Formula & Space group & System & Method & Remark & Result \\
\hline
tetragonal ordered Hf$_{0.25}$Ti$_{0.75}$O$_{2}$ & P$\bar{4}$m2, #115 & strained +4.5% in shear between [110] and [001] & DFT-PBE & doubtful: the cells may differ in a second way, such as a distortion that only some of them made, so their differences needn't come from the stated change & average nearest-neighbor distance ⟨d$_{NN}$⟩ 1.949 Å; shortest Ti nearest-neighbour distance 1.892 Å; longest Ti bond length in the first coordination shell 2.062 Å \\
tetragonal ordered Si$_{0.75}$Sn$_{0.25}$ & P$\bar{4}$m2, #115 & - & LDA+SOC & doubtful: the gap is so narrow that the bands may be crossed or inverted & calculated band gap 0.05 eV \\
ZrNbC2 & R-3m & - & optB86b-vdW & - & volume per atom 12.1 Å3/atom \\
tetragonal CuMgSe$_{2}$ & P4mm, #99 & - & rev-vdW-DF2 & - & formation energy -0.34 eV/atom \\